Computed values

1. 4H-SiC (P63mc) with Be on 6.25% of the Si sites (3.0×10²¹ cm⁻³), periodic array of neutral dopants, site beside 4 C (hexagonal), at the undoped r2SCAN lattice, site symmetry 3m, no spin-orbit coupling: TASK on r2SCAN geometries (remark: not checked against measurements; another form is close in energy, and other methods may prefer it; its carriers are neither clearly free nor bound) shift of the conduction band minimum on doping, referenced to the host atomic cores 0.277 eV, spectral weight retained by the conduction band edge 98 %, Be character of the CBM 0.5 %, conduction-band-edge spin splitting ΔE_c (minority − majority) 0.013 eV
2. InGaZnO4 (R3m) with [B_Ga] = 7.7×10²⁰ cm⁻³ (6.25% of all Ga sites), crystal with Ga and Zn in separate layers, periodic array of neutral dopants, at the undoped r2SCAN lattice, site symmetry m, no spin-orbit coupling: TASK on r2SCAN geometries (remark: not checked against measurements) shift of the conduction band minimum on doping, referenced to the host atomic cores -0.034 eV, spectral weight retained by the conduction band edge 95 %, B character of the CBM 0.5 %
3. AlP (F-43m) with 6.25% of the P atoms replaced by Ge (1.5×10²¹ cm⁻³), periodic array of neutral dopants, at the undoped r2SCAN lattice, no spin-orbit coupling: HSE06 on r2SCAN geometries (remark: not checked against measurements; its carriers are neither clearly free nor bound) shift of the conduction band minimum on doping, referenced to the host atomic cores 0.058 eV, spectral weight retained by the conduction band edge 99 %, Ge character of the CBM 2.5 %
4. substitutionally As-doped HfS2 (P-3m1, 1.04% of S sites, 3.1×10²⁰ cm⁻³), bulk layered crystal, periodic array of neutral dopants, at the undoped r2SCAN+rVV10 lattice, no spin-orbit coupling: r2SCAN on r2SCAN+rVV10 geometries (remark: not checked against measurements) shift of the conduction band minimum on doping, referenced to the host atomic cores 0.009 eV, spectral weight retained by the conduction band edge 100 %, As character of the CBM 0.1 %, conduction-band-edge spin splitting ΔE_c (minority − majority) 0.004 eV
5. 4H-SiC (P63mc) with a substitutional Mg concentration of 3.0×10²¹/cm³ (6.25% of Si lattice sites), periodic array of neutral dopants, site beside 4 C (quasi-cubic), at the undoped r2SCAN lattice, site symmetry 3m, no spin-orbit coupling: LAK on r2SCAN geometries (remark: not checked against measurements; another form is close in energy, and other methods may prefer it) shift of the conduction band minimum on doping, referenced to the host atomic cores 0.111 eV, spectral weight retained by the conduction band edge 97 %, Mg character of the CBM 1.0 %, conduction-band-edge spin splitting ΔE_c (minority − majority) 0.003 eV
6. cubic BN (F-43m) with Cd at 1.56% of the B positions and a dopant density of 1.3 × 10²¹ /cm³, periodic array of neutral dopants, at the undoped r2SCAN lattice, no spin-orbit coupling: r2SCAN meta-GGA (remark: not checked against measurements) shift of the conduction band minimum on doping, referenced to the host atomic cores 0.081 eV, spectral weight retained by the conduction band edge 96 %, Cd character of the CBM 3.0 %, conduction-band-edge spin splitting ΔE_c (minority − majority) 0.006 eV